Simulation summary

AgCd2GaSe2S2 in No. 42 was studied in r2SCAN+D3(BJ)-ATM, where its average electron effective mass equals 0.13 m_0.
Within HSE06+D3(BJ), alpha-Bi2SeO5 in Aem2 (+1.6% uniaxial strain along [001]) is found to have a calculated energy band gap of 4.08 eV.
ordered Al0.5Ga0.5SbO4 in No. 3 was studied in r2SCAN+D3(BJ) (remark: doubtful: it includes the strain energy of another functional's geometry), where its E_form equals -2.09 eV per atom.
ZrTi2Ni3Si3 in No. 156 (+3% biaxial strain in the (0001) plane) was studied in GW (G0W0 from r2SCAN), where its calculated energy band gap equals 1.04 eV.